First-principles data

We ran r²SCAN on BiSc2 (space group P4/nmm, #129) and found that its mean Bader basin volume (Sc) is 16.1 Å³ and its mean Bader basin volume (Bi) is 41.5 Å³.

We ran r²SCAN on Au4BaSr (space group P6/mmm, #191) and found that its mean Bader basin volume (Ba) is 26.9 Å³, its mean Bader basin volume (Sr) is 18.6 Å³ and its mean Bader basin volume (Au) is 29.0 Å³.

When Pt5Y (space group Cmmm, #65) is calculated with r²SCAN, the mean Bader basin volume (Y) is 11.9 Å³ and the mean Bader basin volume (Pt) is 17.6 Å³.

When YCuF5 (space group C2/c) is calculated with r2SCAN+U, the mean Bader basin volume (Y) is 12.1 Å³, the mean Bader basin volume (Cu) is 9.4 Å³ and the mean Bader basin volume (F) is 15.6 Å³.

We ran r2SCAN+rVV10 on Bi3Ca3Pt2 (space group Cmcm, #63) and found that its mean Bader basin volume (Ca) is 14.9 Å³, its mean Bader basin volume (Pt) is 30.5 Å³ and its mean Bader basin volume (Bi) is 33.5 Å³.

When CuIn2NaSe4 (space group I-4, #82) is calculated with r2SCAN+rVV10, the mean Bader basin volume (Na) is 9.8 Å³, the mean Bader basin volume (Cu) is 16.1 Å³, the mean Bader basin volume (In) is 21.8 Å³ and the mean Bader basin volume (Se) is 36.4 Å³.

When CoO6TeZn (space group P-31c, #163) is calculated with r2SCAN+U, the mean Bader basin volume (Zn) is 9.0 Å³, the mean Bader basin volume (Co) is 6.6 Å³, the mean Bader basin volume (Te) is 8.5 Å³ and the mean Bader basin volume (O) is 11.7 Å³.

When I7TeY3 (space group P3m1, #156) is calculated with r2SCAN+rVV10, the mean Bader basin volume (Y) is 16.0 Å³, the mean Bader basin volume (Te) is 48.8 Å³ and the mean Bader basin volume (I) is 49.7 Å³.

We ran r²SCAN on CuNi4Sb3Y2 (space group P-4m2, #115) and found that its mean Bader basin volume (Y) is 15.9 Å³, its mean Bader basin volume (Ni) is 15.2 Å³, its mean Bader basin volume (Cu) is 15.1 Å³ and its mean Bader basin volume (Sb) is 23.6 Å³.

When FrMgSb (space group P4/nmm) is calculated with r2SCAN+rVV10, the mean Bader basin volume (Fr) is 44.8 Å³, the mean Bader basin volume (Mg) is 8.0 Å³ and the mean Bader basin volume (Sb) is 57.5 Å³.

We ran r2SCAN+U+rVV10 on AuFeI5K (space group C2/c, #15) and found that its mean Bader basin volume (K) is 24.0 Å³, its mean Bader basin volume (Fe) is 14.2 Å³, its mean Bader basin volume (Au) is 28.8 Å³ and its mean Bader basin volume (I) is 50.1 Å³.

We ran r²SCAN on Ge2Pd2Sm (space group I4/mmm, #139) and found that its mean Bader basin volume (Sm) is 18.9 Å³, its mean Bader basin volume (Pd) is 19.0 Å³ and its mean Bader basin volume (Ge) is 17.9 Å³.

We ran r²SCAN on BBe2F2NaO3 (space group C2, #5) and found that its mean Bader basin volume (Na) is 9.2 Å³, its mean Bader basin volume (Be) is 1.3 Å³, its mean Bader basin volume (B) is 1.6 Å³, its mean Bader basin volume (O) is 15.1 Å³ and its mean Bader basin volume (F) is 17.2 Å³.

We ran r²SCAN on AgAl3F12Tl2 (space group R-3m, #166) and found that its mean Bader basin volume (Tl) is 30.4 Å³, its mean Bader basin volume (Ag) is 18.6 Å³, its mean Bader basin volume (Al) is 3.0 Å³ and its mean Bader basin volume (F) is 13.5 Å³.

We ran r2SCAN+rVV10 on C2H4Ba2F2O6S2 (space group P21/c, #14) and found that its mean Bader basin volume (Ba) is 23.5 Å³, its mean Bader basin volume (H) is 5.8 Å³, its mean Bader basin volume (C) is 8.9 Å³, its mean Bader basin volume (O) is 16.2 Å³, its mean Bader basin volume (S) is 5.0 Å³ and its mean Bader basin volume (F) is 14.5 Å³.

We ran r²SCAN on MoPd6Sn (space group P4/mmm, #123) and found that its mean Bader basin volume (Mo) is 13.8 Å³, its mean Bader basin volume (Pd) is 15.8 Å³ and its mean Bader basin volume (Sn) is 15.8 Å³.